| Formula | Functional | Remark | Result |
|---|---|---|---|
| AlB2-type YSi2(11-20)/ferroelectric orthorhombic ZrO2(110) interface, coincidence cell 3 | r2SCAN+rVV10 | - | shortest distance across 1.72 Å; interface dipole 1.06 eV |
| Cmcm FeAl6(001) on R-3m Bi2GeTe4(0001) | r2SCAN+rVV10 with HSE06 band edges | this method failed a lab check: a barrier's change between two metals on one substrate | hole barrier 0.616 eV |
| rhombohedral RbTmS2(0001) on top of tetragonal CuGaSe2(101) | r2SCAN+rVV10 with HSE06 band edges | 4f levels left out | valence offset (film less substrate) 1.06 eV; conduction offset (film less substrate) 2.88 eV |
| fcc Pt(111)/cubic MgAg(110) interface, coincidence cell 4 | r2SCAN+rVV10 | - | work of separation 3.35 J/m²; shortest distance across 2.49 Å; contact potential 1.60 eV |